{"formula": "20% InAs-alloyed GaAs grown at T = 900 °C and anion share 0.65 with doping levels of 10^16.8 cm⁻³ (Be) and 10^19.7 cm⁻³ (Se)", "xc": "VASP (PBEsol with hybrid band edges)", "acceptor ionisation energy [eV]": 0.0191, "log₁₀ of the charge carried by compensating defects in e per cm³": 19.7, "μ − μ_sat [eV]": 0.183}
{"formula": "Cu2O doped to 10^19.6 cm⁻³ with lithium and grown at 900 °C with the anion chemical potential a fraction 0.65 of the way from the anion-poor to the anion-rich limit", "xc": "VASP (PBEsol with hybrid band edges)", "acceptor ionisation energy [eV]": 0.145, "log₁₀ of the charge carried by compensating defects in e per cm³": 19.18, "log₁₀ solid solubility (cm⁻³)": 21.02, "μ − μ_sat [eV]": -0.330}
{"formula": "Mg/Ge co-doped cubic GaN (10^16.2 cm⁻³ Mg, 10^18.7 cm⁻³ Ge) annealed at 800 °C after growth at 1400 °C, anion share 1 and a hydrogen pressure of 10^0 bar", "xc": "VASP (PBEsol with hybrid band edges)", "remark": "hydrogen from H2 or its compound with the anion, whichever gives it the lower chemical potential", "acceptor ionisation energy [eV]": 0.127}
{"formula": "ZnTe grown at 1000 °C with anion share 0.31, incorporating 11% ZnSe and 10^17.62 phosphorus atoms per cm³", "xc": "HSE (33% exact exchange)", "acceptor ionisation energy [eV]": 0.0836}